With r2SCAN-D4/SMD//B3LYP-D4, we obtain for the scission of the phosphorus–fluorine bond of the anion [PH(O)2-F]⁻ by aqueous OH⁻ (3 further explicit waters, etchant at 1 mol/L, direct path with no adduct) (remark: this method missed its lab check; continuum solvation is poor at so high a charge) a Gibbs energy barrier at 25 °C (largest rise from the reactants or any minimum reached first) of 79.4 kJ/mol and a log10 of the Eyring rate per bond in s⁻¹ (25 °C, 1 mol/L of etchant) of -1.1. Calculations on reacted atomic O (turned into OH (with H from the slab, on C)) on C-face 4H-SiC(000-1) with 1 ML of H in on-top sites (coverage 1.02 per nm²) with r2SCAN on r2SCAN+rVV10 geometries (remark: other products may be lower) yield a shift of the vacuum level by the adsorbate (relative to the adsorbate-free surface) of 0.26 eV. With harmonic transition-state theory on rev-vdW-DF2, we obtain for CH2CHC* dissociation to CHCHC* + H* on the (110) face of the γ phase of TiAl, Al-terminated (remark: this method missed its lab check on barriers) a log10 of the forward rate constant in s⁻¹ (200 °C) of 6.6, a log10 of the forward rate constant in s⁻¹ (300 °C) of 7.6, a log10 of the forward rate constant in s⁻¹ (400 °C) of 8.4 and a log10 of the backward rate constant in s⁻¹ (300 °C, per site at unit coverages) of 3.2. Calculations on a V_Ir center in IrSi in Pnma, orthorhombic with r2SCAN (remark: not checked against measurements; the perfect crystal would probably distort at 0 K; a lower path may exist; the crystal distorts easily, so it may depend on the cell) yield a migration volume (along c) of 5.0 Å³ and a magnitude of the saddle's imaginary frequency (along c) of 2.0 THz. With r2SCAN+rVV10, we obtain for the reaction Hf(NMe2)4 → C8H23HfN4* + H* (by C-H scission; Hf(NMe2)4 = tetrakis(dimethylamido)hafnium) at a full inhibitor layer of butylamine (bound by BuNH2 → C4H10N* + ½ H2; 6.1 per nm²), less one molecule per cell, on bare Cu(111) slab (1.48 nm² cell) a reacting C-H distance at the transition state of 2.19 Å, a reacting H-Cu distance at the transition state of 1.62 Å and a reacting C-Cu distance at the transition state of 3.77 Å. Calculations on the dissociation step *CH3NC(CH3)(O)NCH3 → *CH3NC(CH3)O + *CH3N on the (111) facet of Ni with r2SCAN+rVV10//rev-vdW-DF2 (remark: the same calculation in rev-vdW-DF2 missed its lab check) yield an activation barrier from the adsorbed reactant of 0.29 eV. Calculations on W substitution at Mo paired with a neighbouring H adatom, free-standing 2D 2H-MoS2 with r2SCAN+rVV10 (remark: not checked against measurements) yield a binding energy (positive if they attract) (between neutral defects) of 0.00 eV. Calculations on a substrate-free HfO2 film with a thickness of 6 cation layers, cut parallel to the (100) plane of the polar Pca21 crystal (polar axis c, 1×2 cell, bare) with r2SCAN+rVV10 (remark: not checked against measurements) yield an effective coordination number in cation layer 1 (counted from the surface, mean of both faces) of 4.9, an effective coordination number in cation layer 2 (counted from the surface, mean of both faces) of 6.2 and an effective coordination number in cation layer 3 (counted from the surface, mean of both faces) of 6.6. With r2SCAN, we obtain for the 11 O atoms (those within 4 Å of the defect) at interstitial H (charge -1; as H on metal; nearest metals Zn at 1.7 Å, In at 1.8 Å, In at 2.7 Å, Zn at 3.3 Å and In at 3.4 Å) in amorphous phase of In-Ga-Zn-O with 1:3:6 cation stoichiometry (remark: not checked against measurements; a learned potential made the glass; usually not the lowest form at this charge; without the cell's charged background, about 0.2 eV higher per unit of positive charge) a mean initial-state O 1s binding-energy shift (relative to the same atoms without the defect) of -0.18 eV. Calculations on a surface Co atom (bonded to 9 Co, and to Cl of the adsorbate; 0.1 Å above the adsorbate-free surface's top heavy atom; one of 5 alike) beside the adsorbed product of the step MoO2Cl* → MoO2* + Cl* (earlier: MoO2Cl2 dissociates at its bond to Cl) on Co(0001) (clean surface) (coverage 1.19 per nm²) with r2SCAN on r2SCAN+rVV10 geometries (remark: the product may have lower forms) yield a Bader charge of Co (ground state) of 0.16 e, a Bader charge of Co (with the core hole, counting its charge) of 0.02 e, a local spin moment of Co (ground state) of 1.89 μB, a local spin moment of Co (with the core hole) of 0.54 μB and a range of the initial-state Co 2p3/2 shifts over the like atoms (highest less lowest) of 0.06 eV. With r2SCAN + T-matrix and Boltzmann transport, we obtain for a Na_Zn center in ZnInGaO4 in R3m, rhombohedral (ordered model, charge -1, no free-carrier scattering, 1e20 defects/cm³, averaged over directions) (remark: this method missed its lab check on dopants that give free carriers; the defect's scattering is probably a little low; the change in the bonds probably reaches beyond the atoms calculated; the real, disordered material conducts heat much less well) a lattice thermal conductivity at 200 K of 38.3 W/(m K), a lattice thermal conductivity at 400 K of 16.2 W/(m K) and a lattice thermal conductivity at 600 K of 10.4 W/(m K). Calculations on Rh substituting for Ir at an intrinsic stacking fault (ISF) on (111) in Ir in Fm-3m, cubic with r2SCAN (remark: this method missed its lab check) yield a change in the fault energy per 1% of sites (estimated for a dilute random solution) of -2.5 mJ/m². With r2SCAN, we obtain for the S_O-As_Si complex in α-quartz SiO2 in P3_221, trigonal (charge +1, atom: S with 1 As at 2.10 Å and 1 Si at 2.14 Å, part of the defect) a Bader charge of S (ground state) of -0.75 e. Calculations on one impact of a neutral 25 eV He atom on bare (100) face of W (incident along the normal, on a line that passes 1.27 Å from W at the top and 1.01 Å from W 1.5 Å below the top, slab at 0 K, depths below the host's highest atom, negative above it) with r2SCAN molecular dynamics (remark: one trajectory, not a mean) yield a gain in potential energy (at 73.3 fs) of 2.47 eV. With ωB97M-V without VV10//ωB97X-D3(BJ), we obtain for gaseous TiCl2(OMe)2 (name: dichlorodimethoxotitanium) a dipole moment of 4.35 D. Calculations on CH3CH2CH2 on the Si/Ti-terminated C54 TiSi2(131) surface (a < b < c setting) with rev-vdW-DF2 yield a shortest bond from adsorbate C to surface Si of 1.95 Å, a shortest bond from adsorbate C to surface Ti of 2.60 Å, a shortest bond from adsorbate H to surface Ti of 2.09 Å and a C-C bond length within the adsorbate of 1.53 Å. With rev-vdW-DF2//r2SCAN+rVV10, we obtain for the reaction TiCl4 → TiCl2* + Cl* + Cl* (in which further bonds part too) on bare Mo(110) slab (1.12 nm² cell) (remark: r2SCAN+rVV10 missed its lab check on barriers; a higher saddle may lie on the way; an unconfirmed saddle; the saddle may be that of another motion) a transition-state energy (relative to the separated reactants) of -3.65 eV and a largest barrier from a minimum on the path itself of 0.01 eV. With HSE06-D3(BJ)//r2SCAN+rVV10, we obtain for the etch step (*N)2SiF2 + HF(g) → (*N)SiF3 + *NH (HF breaking the Si-N back bond, with a neighbouring group of the surface as the proton's relay; once the site has reacted with 1 HF) on a-Si3N4 surface at coverages of 4.3 nm⁻² for NH2 and 4.3 nm⁻² for NH (at the Si that starts bonded to F at 1.59, F at 1.61, N at 1.73 and N at 1.75 Å, whose 1.73 Å bond breaks, 1.16 nm² cell) (remark: its edge-sharing tetrahedra may be unusually reactive; one patch of a glass that a learned potential made; one site of one small amorphous model; the product has a lower form; the surface is metastable, as it has a lower form) a calculated gap of the thin slab with its surface states (with the products adsorbed) of 4.72 eV. With rev-vdW-DF2, we obtain for the band of the twist of CH2 bonded to C and Si (mixed with the rock of CH3 bonded to C; the lower in wavenumber of 2 such; one mode per cell) at the reacting site after the step Si-H* + Si(nPr)(OMe)3 → Si-Si(nPr)(OMe)2* + MeOH on H-saturated Si(100)-2×1 (two H per dimer, one on each Si) (1.2 nm² cell) (remark: the product may have lower forms) a harmonic wavenumber of 970 cm-1. Calculations on cyclo[C(C(CH)(CH2))CH(O)CHC(C)CHCH]* + O* → cyclo[C(C(C)(CH2))CH(O)CHC(C)CHCH]* + OH* on Ru(0001) with optB88-vdW//rev-vdW-DF2 (remark: not checked against measurements) yield a reaction energy (each species adsorbed separately) of 0.49 eV. With ωB97M-V/SMD//B3LYP-D4, we obtain for the H2NCH2CH2NH2-assisted aqueous reaction Si(NH2)2(OH)-NHSiH3 + H2O (Si–N cleavage, silicon nitride cluster model) (3 further explicit waters, etchant at 1 mol/L, associative path) (remark: this method missed its lab check) an electronic energy of the reactant complex relative to the separated reactants of -45.1 kJ/mol, an electronic energy of the first transition state relative to the separated reactants (Si-O forms and H transfer) of -13.6 kJ/mol, an electronic energy of the first intermediate relative to the separated reactants (adduct) of -37.6 kJ/mol, an electronic energy of the second transition state relative to the separated reactants (H transfer) of -6.3 kJ/mol, an electronic energy of the second intermediate relative to the separated reactants (adduct) of -73.7 kJ/mol and an electronic energy of the third transition state relative to the separated reactants (2 H transfers) of -15.1 kJ/mol. Calculations on a Pt_Zn center in wurtzite ZnO (charge +2, spin 1, about C3v symmetry, nucleus: Zn with 4 O at 1.92 to 2.07 Å, 3.04 Å from the atom with the most spin, mean of 3 alike) with PBEsol on HSE06 geometries (remark: the ground state is unsure; the isotropic part lacks core polarization) yield an isotropic ⁶⁷Zn hyperfine coupling a of -2.71 MHz and an axial ⁶⁷Zn hyperfine coupling b (A∥ = a + 2b) of 0.05 MHz. Calculations on the gas-phase ion-pair dissociation e⁻ + AlH2(CF3) → AlH(CF3)⁺ (rearranged) + H⁻ + e⁻ with ωB97M-V//ωB97X-D3(BJ) (remark: not checked against measurements) yield a thermochemical threshold energy at 0 K of 8.91 eV. Calculations on a vacancy of O next to a vacancy of Si in Si2N2O in Cmc21 (charge -1, spin 1/2, about C1 symmetry, nucleus: N with 2 Si at 1.63 Å, 2.98 Å from the atom with the most spin) with r2SCAN on HSE06 geometries (remark: in a test radical the isotropic part was over 25% off the all-electron value) yield an isotropic ¹⁴N hyperfine coupling a of 22.0 MHz and an axial ¹⁴N hyperfine coupling b (A∥ = a + 2b) of 4.03 MHz.